DFT results

When the H-S pair (Hᵢ–S(O)) in baddeleyite-type HfO₂ (charge 0, spin 1/2, on the O site with 3 Hf at a mean 2.08 Å, about C1 symmetry, nucleus: Hf with 6 O at 2.05 to 2.26 Å, 1 H at 2.36 Å and 1 S at 2.57 Å, 2.36 Å from the atom with the most spin) is calculated with r²SCAN on HSE06 geometries (remark: this charge is never the stable one), the net spin on the atom (in its Voronoi cell) is 0.000 electrons.

When a substitutional Co impurity (Co(Ge)) in Ge (at the measured lattice, charge -2, spin 3/2, about Td symmetry, nucleus: Ge with 4 Ge at 2.44 to 2.46 Å, 10.11 Å from the atom with the most spin, mean of 12 alike) is calculated with DD-PBE0 on HSE06 geometries, the net spin on the atom (in its Voronoi cell) is 0.007 electrons.